DFT results

| crystal | space group | system | method | remark | result | experiment |
|---|---|---|---|---|---|---|
| NbCoGe | P6_3mc | - | HSE06 hybrid DFT | - | volume 14.2 Å³/atom | - |
| Cs2PdF3Cl | Amm2 | - | HSE06 hybrid DFT | - | theoretical smallest direct gap 3.963 eV | - |
| BiAuF6 | Fm-3m | - | r2SCAN meta-GGA | doubtful: a missing or small moment may come from starting with too little spin, or none | theoretical band gap 0.00 eV | - |
| HgSc2SeTe3 | P1 | - | PET-OMat-S (machine-learned potential) | without LO-TO splitting | top optical phonon 266 cm-1 | - |
| TaVC | Cm | - | HSE06 hybrid DFT | - | density of states within about 0.2 eV of the Fermi level 0.292 states/eV per atom | - |
| CsMg2Hg2As3 | Pmmm | - | r2SCAN meta-GGA | - | energy of formation -0.47 eV/atom | - |
| GaAlN2 | R3m | +1% biaxial strain in the (10-10) plane | RS-DDH+SOC | - | theoretical smallest direct gap 4.078 eV | - |
| Al2GeS | I-42d | -1.5% biaxial strain in the (110) plane | SG4 | - | energy relative to the unstrained cell 4.297 meV/atom; mean in-plane stress, positive in tension -2.080 GPa | - |
| La2InTe | P4/mmm | - | HSE06 hybrid DFT | - | lowest optical phonon at the zone centre (negative if imaginary) 54.24 cm⁻¹ | - |
| HfTiZnIn | P4mm | - | DFT (PBEsol) | - | resistivity times mean free path, ρλ (in the basal plane) 9.732 10⁻¹⁶ Ω m²; resistivity times mean free path, ρλ (along c) 32.50 10⁻¹⁶ Ω m²; Poisson's ratio (Hill average) 0.297; longitudinal speed of sound in a polycrystal 4.409 km/s; transverse speed of sound in a polycrystal 2.369 km/s; elastic Debye temperature 301.3 K | - |
| LuCuOS | R-3m | - | DFT (PBEsol) | - | elastic Debye temperature 365.1 K | - |
| TaRuP | F-43m | - | DFT-LDA | - | hole mass (harmonic mean over directions) 0.628 m_e | - |
| NiAu2CuSn2 | Immm | - | OFR2 | - | density of states within about 0.2 eV of the Fermi level 0.441 states/eV per atom | - |
| Sn2Ge5C | Cmm2 | - | MS2 | doubtful: it includes the strain energy of another functional's geometry | energy of formation 0.37 eV/atom | - |
| NiAs-type aluminum arsenide | P6_3/mmc | +1% uniaxial strain along [0001] | r2SCAN meta-GGA | - | lattice constant a 3.750 Å; lattice constant c 5.961 Å; density 4.663 g/cm³; mean distance to the nearest neighbour 2.628 Å; shortest distance from Al to its first shell of neighbours 2.628 Å; longest distance from Al to its first shell of neighbours 2.628 Å | unstrained AlAs (zincblende, F-43m): density = 3.717 g/cm³ (300 K) |
| TaRhCoZn | I-4m2 | at 5 GPa | HSE06 hybrid DFT | - | volume 13.3 Å³/atom | - |
| ZrPdAuSn | F-43m | on the lattice of ZrPdCuSn | HSE06 hybrid DFT | - | density of states within about 0.2 eV of the Fermi level 0.276 states/eV per atom | - |
| CsBrF2 | R-3m | -0.75% biaxial strain in the (0001) plane | DFT (PBEsol) | - | theoretical smallest direct gap 3.207 eV | - |
| La2Rh4NiPtB2 | I4/mmm | - | HSE06 hybrid DFT | - | density of states within about 0.4 eV of the Fermi level 0.129 states/eV per atom; shear modulus (Hill average) 63.73 GPa; Young's modulus (Hill average) 170.7 GPa; highest zone-centre vibration of the computed cell 607.8 cm⁻¹; energy of mixing from LaRh2PtB and LaRh2NiB in the P4/mmm structure -2.136 meV/atom; Poisson's ratio (Hill average) 0.339 | - |
| InGa3As2P2 | Amm2 | - | r2SCAN meta-GGA | - | theoretical smallest direct gap 0.868 eV | - |
| Cu2NiPbO4 | P2/m | - | DFT (PBEsol) | not the ground state; without LO-TO splitting | top optical phonon 661 cm-1 | - |
| NaCl-type scandium monoselenide | - | +1.5% biaxial strain in the (110) plane | r2SCAN meta-GGA | - | density 4.965 g/cm³; mean distance to the nearest neighbour 2.735 Å; shortest distance from Se to its first shell of neighbours 2.735 Å; longest distance from Se to its first shell of neighbours 2.771 Å; strain normal to the (110) plane -1.146 % | - |
| Yb4Ag3PtSb4 | P-43m | - | LAK | doubtful | density of states within about 0.4 eV of the Fermi level 0.308 states/eV per atom | - |
| CsRb3Pt2H4 | Amm2 | - | HISS | doubtful | hole mass (harmonic mean over directions) 1.438 m_e | - |